First-principles data

| Formula | Symmetry | Method | Result |
|---|---|---|---|
| Rb₃Ag₂PdF₉ | P3̄m1 | r²SCAN | number of 4p electrons per rubidium atom in filled states 6.0; band center ε_4p − E_F of occupied Rb states -9.69 eV; number of 4d electrons per silver atom in filled states 9.6; band center ε_4d − E_F of occupied Ag states -2.37 eV; number of 4d electrons per palladium atom in filled states 8.0; band center ε_4d − E_F of occupied Pd states -3.42 eV |
| Na₄Ga₃Si₃O₁₂Cl sodalite | - | r²SCAN | number of 4s electrons per gallium atom in filled states 0.5; centroid of the occupied Ga 4s PDOS (E_VBM = 0) -5.90 eV; number of 4p electrons per gallium atom in filled states 0.8; centroid of the occupied Ga 4p PDOS (E_VBM = 0) -3.29 eV; number of 3p electrons per silicon atom in filled states 0.9; centroid of the occupied Si 3p PDOS (E_VBM = 0) -3.37 eV |
| Tb3Ni7B2 | P63/mmc | r²SCAN | number of 5d electrons per terbium atom in filled states 2.4; band center ε_5d − E_F of occupied Tb states -2.81 eV; number of 3d electrons per nickel atom in filled states 8.8; band center ε_3d − E_F of occupied Ni states -2.42 eV; number of 2p electrons per boron atom in filled states 2.7; band center ε_2p − E_F of occupied B states -4.46 eV |
| Zr₃NiGa₃ | C2/m | r²SCAN | number of 4p electrons per gallium atom in filled states 2.5; band center ε_4p − E_F of occupied Ga states -2.45 eV |
| C16H14MnN3O4 | P-1 | r2SCAN+rVV10 | number of 2p electrons per nitrogen atom in filled states 3.5; centroid of the occupied N 2p PDOS (E_VBM = 0) -5.46 eV; number of 1s electrons per hydrogen atom in filled states 0.7; centroid of the occupied H 1s PDOS (E_VBM = 0) -6.16 eV; number of 3d electrons per manganese atom in filled states 5.8; centroid of the occupied Mn 3d PDOS (E_VBM = 0) -1.77 eV |
| CoSnS | P2₁/c | r²SCAN | number of 3d electrons per cobalt atom in filled states 7.9; centroid of the occupied Co 3d PDOS (E_VBM = 0) -1.87 eV; number of 5s electrons per tin atom in filled states 1.5; centroid of the occupied Sn 5s PDOS (E_VBM = 0) -7.09 eV; number of 5p electrons per tin atom in filled states 2.4; centroid of the occupied Sn 5p PDOS (E_VBM = 0) -3.62 eV |
| Cu₂ZrTeSeS | C2/m | r²SCAN | number of 5p electrons per tellurium atom in filled states 4.5; band center ε_5p − E_F of occupied Te states -3.06 eV; number of 4p electrons per selenium atom in filled states 4.6; band center ε_4p − E_F of occupied Se states -3.72 eV; number of 3p electrons per sulfur atom in filled states 4.8; band center ε_3p − E_F of occupied S states -4.51 eV |
| La₅AuTe₄ | I4/m | r2SCAN+rVV10 | number of 5d electrons per lanthanum atom in filled states 2.2; band center ε_5d − E_F of occupied La states -2.57 eV; number of 4f electrons per lanthanum atom in filled states 0.2; band center ε_4f − E_F of occupied La states -2.37 eV; number of 5d electrons per gold atom in filled states 9.5; band center ε_5d − E_F of occupied Au states -4.88 eV |
| LaZnAl2 | Pnma | r²SCAN | number of 3p electrons per aluminum atom in filled states 2.5; band center ε_3p − E_F of occupied Al states -2.37 eV |
| Y3SBr7 | P3m1 | r2SCAN+rVV10 | number of 4d electrons per yttrium atom in filled states 1.7; number of 3p electrons per sulfur atom in filled states 4.7; centroid of the occupied S 3p PDOS (E_VBM = 0) -0.81 eV; number of 4p electrons per bromine atom in filled states 5.4; centroid of the occupied Br 4p PDOS (E_VBM = 0) -1.54 eV |
| Tl₂TiCl₂F₄ | C2/m | r²SCAN | number of 3p electrons per chlorine atom in filled states 5.4; centroid of the occupied Cl 3p PDOS (E_VBM = 0) -1.68 eV; number of 2p electrons per fluorine atom in filled states 5.5; centroid of the occupied F 2p PDOS (E_VBM = 0) -3.40 eV |
| Ti₃NiIr₂In₂Al | Amm2 | r²SCAN | number of 3d electrons per titanium atom in filled states 2.8; band center ε_3d − E_F of occupied Ti states -2.28 eV; number of 3d electrons per nickel atom in filled states 8.9; band center ε_3d − E_F of occupied Ni states -2.21 eV; number of 5d electrons per iridium atom in filled states 8.0; band center ε_5d − E_F of occupied Ir states -3.38 eV |